Simulation summary

At the r²SCAN level, tetragonal NdPt2Ge2 (P4/nmm) shows a states at Fermi level with spin-orbit coupling of 0.49 per eV per atom.

At the r2SCAN+rVV10 level, Ca3Sb4 (Cmcm) shows a states at Fermi level with spin-orbit coupling of 0.40 per eV per atom.

At the r²SCAN level, hexagonal Zr2Ir3Ga (P63/mmc) shows a states at Fermi level with spin-orbit coupling of 0.72 per eV per atom.

At the r²SCAN level, orthorhombic BaPtAl2 (Cmcm) shows a states at Fermi level with spin-orbit coupling of 0.53 per eV per atom.

According to r²SCAN, orthorhombic Pd5AuIn6 (Cmmm) has a states at Fermi level with spin-orbit coupling of 0.31 per eV per atom.

According to r²SCAN, orthorhombic Zr4AuN2 (Cmcm) has a states at Fermi level with spin-orbit coupling of 0.42 per eV per atom.

According to r²SCAN, orthorhombic ScPd8Sb2 (Immm) has a states at Fermi level with spin-orbit coupling of 0.33 per eV per atom.

At the r²SCAN level, tetragonal PaAsSe (I4/mmm) shows a states at Fermi level with spin-orbit coupling of 0.76 per eV per atom.

According to r2SCAN+rVV10, rhombohedral La8Sb4AsSe3 (R-3m) has a states at Fermi level with spin-orbit coupling of 0.40 per eV per atom.

At the r2SCAN+rVV10 level, Fr2CuCrSe4 (Fddd) shows a states at Fermi level with spin-orbit coupling of 0.56 per eV per atom.

According to r²SCAN, tetragonal Ni2IrCu (P4/mmm) has a states at Fermi level with spin-orbit coupling of 0.85 per eV per atom and a cohesive energy with spin-orbit coupling of 4.81 eV/atom.

At the r2SCAN+rVV10 level, rhombohedral niobium ditelluride (R3m) shows a states at Fermi level with spin-orbit coupling of 0.46 per eV per atom.